First-principles data

Q: What does HSE06 give for a substitutional Fe impurity at the La site in hexagonal La2O3 (space group P-3m1, no. 164) (overall spin moment 6 μB when the defect charge is +3, 7 μB when it is +2, metastable arrangement when it is +3) (remark: the same atoms are lower as another defect; may be a broken-symmetry spin state; the host itself traps this carrier about as well)?
A: The transition level above valence band (+3/+2) is 0.45 eV and the transition level below conduction band (+3/+2) is 4.79 eV.

Task: estimate the HISS result for a substitutional C impurity at the Si site complexed with a substitutional B impurity at the Si site in beta-N4Si3 (space group P63/m, no. 176) (N↑ − N↓ equivalent to 0 μB at q = -1 and 1 μB at q = -2) (remark: the pair isn't bound at some charges; this method missed its lab check).
Answer: transition level above valence band (-1/-2) 4.81 eV and transition level below conduction band (-1/-2) 1.81 eV

Q: What does DD-RSH-CAM give for Zn in an interstitial position in orthorhombic Sb2Se3 (remark: a lower state may be missing; this method missed its lab check)?
A: The transition level above valence band (+2/0) is 0.90 eV and the transition level below conduction band (+2/0) is 0.47 eV.

Q: What does HSE06 give for a substitutional Mg impurity at the Al site complexed with a substitutional C impurity at the N site in wurtzite AlN (global-minimum configuration found for each charge state) (remark: the spin is unsure; not checked against measurements)?
A: The transition level above valence band (0/-1) is 1.26 eV, the pressure coefficient of the transition level's height above the valence band (0/-1) is 0 meV/GPa and the pressure coefficient of the transition level's depth below the conduction band (0/-1) is 44 meV/GPa.

Q: What does HSE06 give for a substitutional Cl impurity at the As site in luzonite-type AlAs4Ga3 (alloy with ordered site occupancies)?
A: The transition level above valence band (+2/0) is 1.18 eV and the transition level below conduction band (+2/0) is 0.49 eV.

Task: estimate the HSE06 on r²SCAN geometries result for an extra W atom in amorphous LaAlO3 (mean over cells' lowest sites) (remark: not checked against measurements; a learned potential made the glass).
Answer: transition level above valence band (+6/+5) 2.37 eV, transition level above valence band (+5/+4) 2.59 eV, transition level above valence band (+4/+3) 3.22 eV, transition level above valence band (+3/+2) 3.49 eV, transition level above valence band (+2/+1) 3.90 eV and transition level above valence band (+1/0) 3.95 eV

Task: estimate the r²SCAN with HSE06 band edges result for Ba on Hf's site in HfO2 (space group P42/nmc) (remark: the carriers may be the host's own; the host's gap may be too narrow; the carriers probably lie mostly on the host's atoms).
Answer: transition level above valence band (0/-2) 1.66 eV and transition level below conduction band (0/-2) 4.71 eV

Task: estimate the HSE06 result for a substitutional Bi impurity complexed with a substitutional Au impurity in diamond cubic Si (space group Fd-3m, no. 227) (global-minimum configuration found for each charge state) (remark: the spin is unsure).
Answer: transition level above valence band (0/-1) 0.74 eV, pressure coefficient of the transition level's height above the valence band (0/-1) 4 meV/GPa and pressure coefficient of the transition level's depth below the conduction band (0/-1) -22 meV/GPa

Task: estimate the r²SCAN+rVV10 on r²SCAN geometries result for a single interstitial Co atom in a-Na2Si2O5 (mean over the most stable site of each cell) (remark: not checked against measurements; a learned potential made the glass; inside a band).
Answer: transition level above valence band (+3/+2) -0.55 eV

Task: estimate the r2SCAN result for Pb on Al's site in α-Al2O3 (space group R-3c) (in its lowest form at each charge) (remark: not checked against measurements).
Answer: transition level above valence band (+1/0) 3.29 eV, pressure coefficient of the transition level's height above the valence band (+1/0) 17 meV/GPa and pressure coefficient of the transition level's depth below the conduction band (+1/0) 33 meV/GPa

Q: What does HSE06 give for H in an interstitial position complexed with a substitutional N impurity at the O site in cubic In2O3 (overall spin moment 1 μB when the defect charge is +1, 0 μB when it is 0, metastable arrangement when it is +1) (remark: one charge is never the lowest (negative U))?
A: The transition level above valence band (+1/0) is 0.81 eV and the transition level below conduction band (+1/0) is 1.80 eV.

Task: estimate the HSE06 result for a substitutional Se impurity at the O site in rhombohedral FOY (remark: a charge may not be stable; the carriers may be the host's own; the host's gap may be too narrow).
Answer: transition level above valence band (-3/-4) 6.57 eV and transition level below conduction band (-3/-4) 0.07 eV